r²SCAN predicts that Ag2AlF6 (P2_1/c) has an average QTAIM charge of Ag of 1.09 e, an average QTAIM charge of Al of 2.63 e and an average QTAIM charge of F of -0.80 e.